Calculated properties

compound  symmetry  method  remark  density of electronic states g(E) within roughly 0.2 eV on either side of the Fermi level [states/eV per atom]
tetragonal Cs2AgSiBr5Cl  I4mm, No. 107  HSE03  doubtful: this method may have relaxed the cell to another structure than the given one  0.167
orthorhombic ZrSc2Pt3Hg3  Amm2, No. 38  rev-vdW-DF2  -  0.751